Q: What does r2SCAN+rVV10 give for rhombohedral ScHCl (space group R-3m)?
A: The layer thickness between outermost nuclei is 5.73 Å, the layer strain when freed is 0.0 %, the layer spacing in the crystal is 8.78 Å and the shortest contact between layers is 3.65 Å.

Q: What does r2SCAN+rVV10 give for orthorhombic Ba2SrPt (space group Cmmm)?
A: The layer thickness between outermost nuclei is 4.17 Å, the layer spacing in the crystal is 7.06 Å and the shortest contact between layers is 4.22 Å.

Q: What does r2SCAN+rVV10 give for HfNiBi (space group Pmma)?
A: The layer thickness between outermost nuclei is 6.79 Å, the layer spacing in the crystal is 10.08 Å and the shortest contact between layers is 3.83 Å.

Q: What does r2SCAN+U+rVV10 give for trigonal nickel silicate hydroxide (space group P31m)?
A: The layer thickness between outermost nuclei is 5.24 Å, the layer strain when freed is 0.4 %, the layer spacing in the crystal is 7.19 Å and the shortest contact between layers is 2.04 Å.

Q: What does r2SCAN+rVV10 give for monoclinic CrNbSe4 (space group P2/m)?
A: The layer thickness between outermost nuclei is 3.18 Å, the layer strain when freed is 0.0 %, the layer spacing in the crystal is 6.34 Å and the shortest contact between layers is 3.76 Å.

Q: What does r2SCAN+U+rVV10 give for orthorhombic vanadium(III) oxychloride (space group Pmmn)?
A: The layer thickness between outermost nuclei is 5.25 Å, the layer strain when freed is 0.0 %, the layer spacing in the crystal is 7.92 Å and the shortest contact between layers is 3.65 Å.

Task: estimate the r2SCAN+rVV10 result for monoclinic molybdenum ditelluride (space group P2_1/m).
Answer: layer thickness between outermost nuclei 4.10 Å, layer spacing in the crystal 7.08 Å and shortest contact between layers 3.99 Å

Task: estimate the r2SCAN+rVV10 result for monoclinic NaBC6H3F5 (space group P2_1).
Answer: layer thickness between outermost nuclei 11.56 Å, layer spacing in the crystal 12.53 Å and shortest contact between layers 2.71 Å

Task: estimate the r2SCAN+rVV10 result for ZnAu2F8 (space group C2/m).
Answer: layer thickness between outermost nuclei 2.76 Å, layer spacing in the crystal 5.16 Å and shortest contact between layers 2.63 Å

Q: What does r2SCAN+rVV10 give for monoclinic C10H18CaCl2N2O4 (space group P2_1/c)?
A: The layer thickness between outermost nuclei is 10.27 Å, the layer spacing in the crystal is 10.09 Å and the shortest contact between layers is 2.48 Å.

Task: estimate the r2SCAN+rVV10 result for trigonal AgGaP2Se6 (space group P-31c).
Answer: layer thickness between outermost nuclei 3.42 Å, layer strain when freed 0.0 %, layer spacing in the crystal 6.70 Å and shortest contact between layers 3.83 Å

Task: estimate the r2SCAN+rVV10 result for Ta7Te12 (space group C2/m).
Answer: layer thickness between outermost nuclei 10.59 Å, layer strain when freed 0.0 %, layer spacing in the crystal 13.98 Å and shortest contact between layers 3.99 Å

Q: What does r2SCAN+rVV10 give for triclinic C9H10NO9Tb (space group P-1)?
A: The layer thickness between outermost nuclei is 14.77 Å, the layer spacing in the crystal is 9.75 Å and the shortest contact between layers is 1.75 Å.

Q: What does r2SCAN+rVV10 give for trigonal SrCaNi3 (space group P3m1)?
A: The layer thickness between outermost nuclei is 4.56 Å, the layer strain when freed is 0.3 %, the layer spacing in the crystal is 8.32 Å and the shortest contact between layers is 4.33 Å.

Task: estimate the r2SCAN+rVV10 result for monoclinic Y2CdCl8 (space group C2/m).
Answer: layer thickness between outermost nuclei 3.90 Å, layer spacing in the crystal 5.98 Å and shortest contact between layers 3.58 Å

Task: estimate the r2SCAN+rVV10 result for triclinic C14H7NaO8 (space group P-1).
Answer: layer thickness between outermost nuclei 7.66 Å, layer spacing in the crystal 6.92 Å and shortest contact between layers 2.18 Å